Calculated properties

Q: What does r2SCAN give for H_i in a-In-Si-Zn-O (In:Si:Zn = 3:1:2) (H attached to both Zn (1.56 Å) and In (1.89 Å), 2.45 Å from the closest O, charge state q = -1) (remark: a learned potential made the glass; this method's wavenumbers just missed their lab check)?
A: The highest harmonic vibrational frequency of H is 1938 cm⁻¹ and the Bader charge on H is -0.41 e.